nickel thallium sulfide (Ni2TlS2) in I4/mmm, tetragonal, (101) surface, 7.1 Å film
functional: DFT (LDA)
WF: 4.8 eV

zinc-blende FeN in F-43m, (110) surface, 7.4 Å film
functional: DFT (r2SCAN)
remark: doubtful
WF: 5.0 eV

ZrTiSe4 in P2/m, sheet, 3 layers
functional: DFT (LDA)
WF: 5.7 eV

palladium selenide (Pd4Se) in P-421c, tetragonal, (001) surface, 5.6 Å film
functional: DFT (r2SCAN)
WF: 5.0 eV